Compound, Case, Theory, Remark, Nuclear quadrupole coupling constant C_Q of ¹⁷O [MHz]
amorphous InGaZnO4, "O atom (bonded to 2 Ga and 2 Zn; 2.75 Å from the defect) at an O vacancy holding two H (charge +2; as one H on metal and a hydroxyl; the missing O was bonded to 2 Ga and 1 Zn; nearest metals Ga at 2.0 Å, Zn at 2.1 Å, Ga at 2.5 Å, Ga at 3.1 Å and In at 3.4 Å)", LAK on r2SCAN geometries, such values missed their lab check; a learned potential made the glass, 4.05